DFT results

According to PBE, the (110) surface of HfZrC2 (space group P4/mmm) (4.6 Å film) has an E_surf of 1.82 J/m². At the PBEsol level, a neutral Ge vacancy (site 9 of 15) in trigonal SiGe15 (space group P3m1, no. 156) (48-atom cell) (remark: doubtful) shows a net magnetic moment of the simulation cell (spin only) of 0.223 Bohr magnetons and a largest on-site spin moment of 0.021 Bohr magnetons. At the PBEsol level, the (100) surface of orthorhombic Cs3BrI2 (space group Cmmm, no. 65) (9.4 Å film) shows an IP of 4.77 eV. According to MACE-MPA-0 (machine-learned potential), tetragonal Ca2CuO2Br2 (space group I4/mmm, no. 139) (remark: doubtful: it includes the strain energy of another functional's geometry) has a formation energy per atom of -2.05 eV atom⁻¹. According to LDA, a substitutional N dopant (site 2 of 2) in rhombohedral C (space group R-3m, no. 166) (1 in 64) (remark: doubtful: it includes the strain energy of another functional's geometry) has a substitution energy of 0.15 eV. According to PBE, the (100) surface of orthorhombic cobalt nickel silicide CoNiSi4 (space group Pmmn, no. 59) (7.5 Å film) has a density of states within about 0.2 eV of the Fermi energy of 0.409 states/eV per atom. According to PBE, the (10-10) surface of rhombohedral Hf2CO (space group R-3m, no. 166) (3.7 Å film) has a work function of 3.64 eV. At the r2SCAN level, the (100) surface of alpha-cristobalite SiO2 (space group P43212, no. 96) (5.0 Å film) shows an IP of 8.94 eV. Experimentally, SiO2 (amorphous) has an ionisation energy of 9.4 eV.